Calculated properties

Al3SbSe2 (space group Immm), P = 0.5 GPa; PBEsol (remark: without LO-TO splitting); top optical phonon: 289 cm⁻¹
chalcopyrite CdGeP2 (space group I-42d); LDA (remark: without LO-TO splitting); top optical phonon: 384 cm⁻¹
Ru3Zn2Si (space group Cmmm), keeping the Ru3Al2Si lattice; SevenNet-l3i5 (machine-learned potential) (remark: without LO-TO splitting); top optical phonon: 314 cm⁻¹
As2Te5 (space group Fdd2); PET-MAD-S 1.6 (machine-learned potential) (remark: without LO-TO splitting); top optical phonon: 213 cm⁻¹
ZnMoN2 (space group P63mc); r2SCAN (remark: without LO-TO splitting); top optical phonon: 870 cm⁻¹
CdAs2 (space group I4122); HSE06 (remark: without LO-TO splitting); top optical phonon: 265 cm⁻¹
KVCl3 (space group P63/mmc); r2SCAN (remark: not the ground state; without LO-TO splitting); top optical phonon: 342 cm⁻¹
Na2MgSnSe4 (space group I-4), P = 0.5 GPa; PBEsol (remark: without LO-TO splitting); top optical phonon: 310 cm⁻¹